{"compound": "Al3CoNi2Ru2", "space_group": "R3m, no. 160", "system": "neutral Ru monovacancy (14-fold site), 32 atoms per supercell", "method": "r²SCAN", "DOS near E_F (about ±0.4 eV) [states/eV per atom]": 0.497, "spin polarisation in the vicinity of the Fermi level [%]": -28.99, "net μ_spin per cell [Bohr magnetons]": 11.62, "highest spin magnetic moment among all atomic sites [Bohr magnetons]": 2.185}